Calculated properties

## hexagonal Ti4AlSiC2 [P-6m2, hexagonal], point defect Ta_Ti (site 1 of 2), substitution level 1/16
MS-B86bl results
remark: doubtful: it includes the strain energy of another functional's geometry
substitution energy: 0.33 eV

## monoclinic Pt2S2SeTe [Cm, monoclinic]
rVV10 results
remark: doubtful: the average over energy may be far from the value at the Fermi level itself, and can even change the other way
density of states within about 0.4 eV of the Fermi level: 0.271 states/eV per atom

## cubic silver niobium sulfide (Ag3NbS4) [P-43m, cubic], point defect Zn_Ag, substitution level 1/12
DFT (PBEsol) results
substitution energy: 0.14 eV

## monoclinic strontium hafnium sulfide (Sr2Hf3S8) [C2/m, monoclinic], point defect Br_S (site 1 of 3), substitution level 1/16
rSCAN results
remark: doubtful: it includes the strain energy of another functional's geometry
substitution energy: 0.95 eV